Formula, Symmetry, Case, Theory, Remark, Result
O_i at the (100) 180° domain wall in Pca2₁ HfO₂, -, "tetragonal mode flipped across the wall, polar layers aligned, charge state -2, fractional position (0, 0, 0.5) in the non-polar parent cell, 1 defect per 51 Å² of wall, O passing through the cation plane as the wall moves", r2SCAN on r2SCAN+rVV10 geometries, not checked against measurements, clean-wall barrier for an equal wall area 0.090 eV
zinc-blende GaAs, F-43m, "Ga on As's site next to S on As's site, charge +1, spin 1, about Cs symmetry, nucleus: As with 4 Ga at 2.45 to 2.49 Å, 3.94 Å from the atom with the most spin, mean of 2 alike", r2SCAN on HSE06 geometries, the ground state is unsure, ⁷⁵As NQCC -24.8 MHz; Voronoi spin population of the atom 0.067 electrons
GaN(10-10) terminated by one OH per surface Ga atom and one H per surface N atom, -, "recoil ejection of NH from the surface, NH launched as a whole with 8.318 eV along the outward normal, its N having 3 bonds to surface Ga and lying 2.22 Å below the outermost atom, 0.99 nm² surface cell, T = 0 K, single trajectory", r2SCAN molecular dynamics, -, NH kinetic energy perpendicular to the surface at 5.36 fs 6.76 eV; NH kinetic energy perpendicular to the surface at 11.88 fs 3.40 eV; NH kinetic energy perpendicular to the surface at 20.65 fs 1.22 eV; NH kinetic energy perpendicular to the surface at 36.99 fs 0.63 eV; NH kinetic energy perpendicular to the surface at 55.36 fs 0.42 eV; NH kinetic energy perpendicular to the surface at 80.17 fs 0.26 eV
Pt, -, rhodium substitutional (RhPt), RPBE, the same calculation in PBEsol missed its lab check, "elastic dipole P, with Pij = P δij (positive for expansion of the host) -2.3 eV"
reaction of TiI₄ with CH₃CH₂OH to form Ti(CH₃CH₂O)I₃ and HI in the gas phase, -, -, ωB97X-D3(BJ), -, "ΔS‡ (298 K, 1 bar, singlet path, vs. separated reactants) -155.2 J/(mol K); ZPE contribution to ΔH‡ relative to the separated reactants on the singlet surface -13.5 kJ/mol"
amorphous phase of La₂O₃, -, "reaction La-O + H2 → La-H + H-O of one molecule with one La-O bond, mean of representative bonds, n = 3", rev-vdW-DF2 on r2SCAN+rVV10 geometries, the same calculation in r2SCAN+rVV10 missed its lab check on reaction energies; a learned potential made the glass; the search is unsure in glasses with a metal; many such bonds gave no path; at some sites the attacked bond doesn't fully break; the product is barely a minimum; at some sites it includes a lasting rearrangement of the glass, "energy of reaction from the separated gas molecule and glass, negative when energetically favored 0.71 eV"
Co-doped zinc-blende ZnO (8.33% of cations replaced), -, "σ = 0, single SQS configuration, Zn₄₄Co₄O₄₈", LDA, not checked against measurements; an electronic state is unsure, cell parameter a 4.486 Å
gas-phase ligand exchange between Hf(CH₃)₂F₂ and Al(CH₃)₃ to form Hf(CH₃)₃F and Al(CH₃)₂F, -, -, collision-limit rate theory on r2SCAN-D4//ωB97X-D3(BJ), "not checked against measurements; no saddle was found, and the real rate may be far lower", upper-bound log₁₀[k∞(100 °C)/(cm³ molec⁻¹ s⁻¹)] -13.5; upper-bound log₁₀[k∞(200 °C)/(cm³ molec⁻¹ s⁻¹)] -12.4; upper-bound log₁₀[k∞(300 °C)/(cm³ molec⁻¹ s⁻¹)] -11.7; upper-bound log₁₀[k∞(400 °C)/(cm³ molec⁻¹ s⁻¹)] -11.1
bare β-Si3N4(0001), -, "band of the antisymmetric Si-N stretch of N bonded to three Si (mixed with the skeletal bend at Si bonded to four N; the lower in wavenumber of 2 such; one mode per cell) at the reacting site after the step SiMe3(NMe2) → SiMe3* + NMe2*, 1.5 nm² cell", GGA-PBEsol, the product may have lower forms, average length of the bonds undergoing the stretching vibration 1.775 Å
bare Ti(0001), -, "C atom (bonded to 6 Ti of the surface) of reacted Mo(CO)6 (split into C4MoO4 (on Ti), C (on Ti), O (on Ti) and CO (on Ti)), coverage 0.84 per nm²", RPBE ΔSCF on r2SCAN+rVV10 geometries, "its lab check passed, but had no case like this; other products may be lower", "C 1s core-level binding energy (CLBE, Fermi-level reference, aligned to one measured peak) 282.03 eV"
amorphous InGaZnO_x (In/Ga/Zn molar ratio 1/4/1), -, "Ga atom (bonded to 5 O; 3.48 Å from the defect) at an O vacancy holding one H (charge +1; as H on metal; the missing O was bonded to 3 Ga and 1 Zn; nearest metals Ga at 1.8 Å, Ga at 2.0 Å, Ga at 2.4 Å, Zn at 2.6 Å and Ga at 3.6 Å)", r²SCAN, "not checked against measurements; a learned potential made the glass; without the cell's charged background, about 0.2 eV higher per unit of positive charge; with the core hole its sign may differ", "initial-state Ga 1s core-level binding energy shift relative to the Ga average in the defect-free film -0.24 eV; ΔEB(Ga 1s, initial state) with respect to the same site in the defect-free cell 0.02 eV"
amorphous ZrB₂ with one added V atom, -, "initially placed in the largest voids and relaxed, averaged over sites", r²SCAN, this method missed its lab check; a learned potential made the glass; other atoms move most in some hops; single hops understate the barrier to diffusion, lowest single-hop migration barrier 1.93 eV; saddle-point energy of the lowest-barrier hop relative to bulk V 2.12 eV
cubic diamond (C), -, "oxygen substitutional next to a lattice vacancy (OC–VC), overall spin moment 2 μB when the defect charge is 0, 3 μB when it is -1", HISS, "the spin is unsure; other motions may carry the capture; the carrier changes its orbital on the way; such barriers missed their lab check, and real ones can be far lower", "Eb (Marcus), electron capture, q = 0 0.29 eV; activation barrier for capture of a hole at charge -1, Marcus model 0.54 eV"
CuAu-I ordered InGaAs2, P-4m2, "Cu on Ga's site, net spin 1 μB at charge -1 and 0 μB at charge -2", HSE06, such energies were too low in their lab check, "vertical transition energy for radiative electron capture, initial charge state -1 0.07 eV; vertical photoionisation energy for electron release from charge state -2 0.26 eV; Eem for hole capture at q = -2 (vertical, if radiative) 0.37 eV; vertical photoionization energy for hole emission from charge state -1 0.56 eV"
h-BN, -, "magnesium-for-boron substitution next to a magnesium-for-boron substitution (MgB–MgB), at the measured lattice, charge -1, spin 1/2, about C1 symmetry, nucleus: N with 3 B at 1.41 to 1.48 Å, 2.42 Å from the atom with the most spin", PBEsol on HSE06 geometries, this charge is never the stable one, isotropic ¹⁴N hfcc 5.01 MHz; nitrogen-14 anisotropic hyperfine parameter (A∥ − a)/2 1.64 MHz; ¹⁴N nuclear quadrupole coupling constant 0.55 MHz; Voronoi spin population of the atom 0.023 electrons
hexagonal NbSi₂, P6₂22, "free-standing 0.43 nm thick (10-11) film, 11-layer slab, Si-terminated on both sides, outermost Si–Si interlayer spacing 0.67 Å before relaxation, transport along [11-2-3] at 300 K", PBEsol on rescaled r2SCAN geometries, not checked against measurements; the relaxation wasn't fully converged; functionals differ widely on its moments, G_ball/W (ΔEF = -0.2 eV) 1.90 G₀/nm; G_ball/W (ΔEF = -0.1 eV) 1.71 G₀/nm; G_ball/W (ΔEF = +0.1 eV) 1.67 G₀/nm; G_ball/W (ΔEF = +0.2 eV) 1.50 G₀/nm
zinc-blende ZnS, F-43m, "Ti on Zn's site, net spin 0 μB at charge +2 and 1 μB at charge +1", HISS, such values missed their lab check, free-to-bound emission linewidth at 0 K (electron capture in charge state +2) 0.33 eV
HfS2 (P-3m1) with V on 2.08% of the Hf sites (3.1×10²⁰ cm⁻³), -, "bulk layered crystal, periodic array of neutral dopants, at the undoped r2SCAN+rVV10 lattice, no spin-orbit coupling", LAK on r2SCAN+rVV10 geometries, not checked against measurements, projection of the CBM state onto V 2.2 %; CBM spin splitting (minority − majority) -0.002 eV
W(110) (clean surface), -, "Cl atom (bonded to Si, and to W of the surface) of intact adsorbed SiH2Cl2, coverage 0.88 × 10¹⁴ cm⁻²", r2SCAN ΔSCF on r2SCAN+rVV10 geometries, "not checked against measurements; at best metastable, as a reacted form is lower", "Cl 2p3/2 BE shift (after adding the work function of the surface without adsorbates, reference: Cl attached to Si in SiH₂Cl₂ vapor) -2.65 eV; Cl 2p3/2 BE shift, initial-state part (adsorbate-free surface WF added, reference: Cl bonded to Si in gas-phase SiH₂Cl₂) 0.44 eV; Cl 2p3/2 BE shift due to final-state effects, referenced to Cl bound to Si in SiH₂Cl₂ vapor (WF of the adsorbate-free surface added to the BE) -3.09 eV"
MoC, P-6m2, Rh migration by the interstitial mechanism, r²SCAN, not checked against measurements, "migration energy in the (001) plane 1.04 eV; upper bound on the migration barrier for three-dimensional diffusion 2.82 eV; dissolution energy of Rh at the rate-limiting saddle point (reference: bulk rhodium) 9.99 eV; energy of the true interstitial relative to the lowest-energy configuration, in which it occupies a host site 0.43 eV; diffusion barrier between interstitial sites, excluding paths that rest on a host atom's site 2.39 eV"
excess fluorine atom in a-Ta₅₀Si₂₀N₃₀, -, "in one cell, at the highest saddle of the easiest endless path, with nearby atoms Ta 2.02, Ta 2.27, N 2.36 Å away", r²SCAN, a learned potential made the glass, F Bader charge -0.81 e; approximate partial molar volume of fluorine (per atom) 11.6 Å^3; maximum atomic displacement in the host (occurring for N) 1.33 Å
polar orthorhombic (Pca21) HfO2 with Sn on 6.25% of the cation sites, -, "clamped to the polar phase's (001) plane at +2% biaxial strain, in its own lowest orientation, one quasi-random Hf30Sn2O64 cell", GGA-PBEsol, not checked against measurements, smallest pseudocubic lattice constant 4.963 Å; intermediate-length cell edge in the pseudocubic setting 5.117 Å; longest pseudocubic axis 5.339 Å
ZnO, -, "copper-for-zinc substitution next to a vacant oxygen site (CuZn–VO), overall spin moment 0 μB when the defect charge is +1, 1 μB when it is 0", HSE06 + one-dimensional multiphonon theory, "a lower electronic state was found; one charge is never the lowest (negative U); one vibration describes it poorly; from an extrapolated curve; other routes probably dominate; such values missed their lab check badly, and real capture can be far faster", "direct multiphonon electron capture cross-section at 300 K, charge state +1 9.9e-16 cm²; direct multiphonon electron capture cross-section at 150 K, charge state +1 1.2e-18 cm²; direct multiphonon electron capture cross-section at 450 K, charge state +1 9.5e-15 cm²; electron trapping coefficient at 300 K via direct multiphonon emission, trap charge state +1 prior to capture 2.3e-08 cm³/s; thermal activation energy of σn near 300 K, electron capture at q = +1 0.18 eV"
an O vacancy near the interface of SiO2 on the polar faces of 4H-SiC, -, "3.5 Å into the amorphous SiO2 from interface 1, the Si face, (0001), of 4H-SiC against SiO2, total charge +1, reaction: Si-H-Si → Si-Si + H on a nearby anion", HISS + transition-state theory with a kT/h prefactor, one path at one site in one model; the products have a lower arrangement; not checked against measurements, common logarithm of the zero-point-corrected back-reaction rate in s⁻¹ at 125 °C -7.2; common logarithm of the zero-point-corrected back-reaction rate in s⁻¹ at 400 °C 1.3
trigonal YOF, -, "cobalt-for-yttrium substitution (CoY), using elemental reference phases for the atomic chemical potentials", HSE06, a hybrid suits this metal reservoir poorly; not checked against measurements, defect formation energy at the valence band maximum (q = -3) 21.76 eV
the transition state of the gas-phase oxidative addition Pt(CH2CHCH2)2 + CH4 → PtH(CH2CHCH2)2(CH3), -, singlet path, ωB97X-D3(BJ), -, absolute frequency of the imaginary mode 893 cm⁻¹; q_Hirshfeld (first reactant fragment) 0.07 e
SiH₂CH₃ on Si-terminated tetragonal MoSi₂(112) with 4.0 PF₃ nm⁻² preadsorbed, -, slab area 1.24 × 10⁻¹⁴ cm² per cell, rev-vdW-DF2, the surface itself rearranges; the layer rearranges into a lower form than its reference; an adsorbed state may be short-lived; the layer has a lower arrangement that the search missed; the search may have missed a lower arrangement of the layer, d_min(Si_ads-Si_surf) 2.37 Å; C-H bond length of the adsorbed species 1.10 Å; C-Si bond length of the adsorbed species 1.87 Å; Si-H bond length of the adsorbed species 1.50 Å
Ni(CH₂CHCH₂)₂* → Ni(CH₂CHCH₂)(CH₂CHCH)* + H* step on Ni-terminated δ-Ni₂Si (100) (indexed with b < a < c) bearing a precoverage of 22.9 Ni per square nanometre, -, slab area 1.05 × 10⁻¹⁴ cm² per cell, harmonic transition-state theory on optB88-vdW//rev-vdW-DF2, "the same calculation in rev-vdW-DF2 missed its lab check on clean surfaces' barriers; the program warned about an electronic state; may be too fast, as any rise to the separated fragments isn't counted", log10 of the reaction probability per incident gas molecule at 300 °C 0.0
amorphous oxide of In and Zn in the atomic ratio 5:1, -, "O atom (bonded to 4 In at 2.11 to 2.19 Å), pristine structure from quench run 3", r2SCAN with semicore states, "such values missed their lab check; a learned potential made the glass; the sign means little, as η is near 1", C_Q(¹⁷O) 1.23 MHz
polar orthorhombic (Pca21) HfO2 with Al on 3.12% of the cation sites and H on 1.56% of the anion sites, -, "stress-free, one quasi-random Hf31AlO63H cell", r²SCAN, not checked against measurements, VRH bulk modulus 212 GPa; polycrystalline shear modulus in the Hill approximation 113 GPa
amorphous InGaZnO4 with 6.9 OH per nm², -, "band of the O-H stretch of OH bonded to Ga and In (one mode per cell) at the reacting site after the step O-H* + O-AlCl2* → (O)2AlCl* + HCl (earlier: AlCl3 monomer binds at O-H and loses Cl as HCl), 1.2 nm² cell", GGA-PBEsol, "not checked against measurements; one small patch, and a learned potential made the glass; other bonds also changed, which the equation doesn't show; the product may have lower forms; rough, from few k-points", per-cell infrared absorption intensity summed over x and y in the surface plane 38 km/mol
elementary step Rh(C₂H₄)₂* + * → Rh(C₂H₄)* + C₂H₄* on Rh(100), -, -, RPBE//rev-vdW-DF2, this method puts whole depositions too far uphill, ΔE_rxn (species adsorbed separately) -0.17 eV